PBEsol gives the (110) face of body-centered cubic strontium (t_film = 6.6 Å) (remark: doubtful) a density of states within about 0.2 eV of the Fermi energy of 1.152 states/eV per atom. PBEsol predicts that layered LiTiO2 has a density of states within about 0.2 eV of the Fermi energy of 0.393 states/eV per atom and a mean Fermi speed of 3.892 10⁵ m/s. LDA gives the (001) surface of B20 MnSi [P213] (9.0 Å film) a density of states within about 0.2 eV of the Fermi energy of 0.597 states/eV per atom, a spin polarisation near the Fermi level of -23.61 % and a largest local magnetic moment (spin contribution) of 3.118 μB. LDA predicts that the (11-20) face of WC-type molybdenum mononitride (t_film = 8.5 Å) has a density of states within about 0.2 eV of the Fermi energy of 0.627 states/eV per atom.